| Crystal | Symmetry | Case | Method | Remark | Density of states within about 0.4 eV of the Fermi energy [states/eV per atom] |
|---|---|---|---|---|---|
| CdSr | Pm-3m, cubic | - | DFT (LDA) | - | 0.665 |
| TaP2 | I4/mmm, tetragonal | - | DFT (PBE) | - | 0.386 |
| HfZr2N3 | Immm | - | rSCAN | - | 0.310 |
| NbWSTe3 | P3m1 | As substituting for Te (site 3 of 3), 1 in 12 | r2SCAN+rVV10 | - | 0.460 |
| Hf2Ta2NbC5 | Cm | neutral Hf-on-Ta antisite (site 1 of 2), 30-atom cell | r2SCAN+SOC | - | 0.253 |
| Ti2TaSi3C6 | P3m1, trigonal | - | TPSS | doubtful | 0.176 |
| Pt5Au3 | I4/mmm | neutral Au vacancy (next to 4 Au and 8 Pt), 32-atom cell | DFT (PBE) | doubtful | 0.993 |
| PtZrS2Se2 | P-3m1, trigonal | phosphorus-on-selenium substitution (PSe) (next to 3 Zr), sublattice concentration 1/16 | DFT (r2SCAN) | - | 0.110 |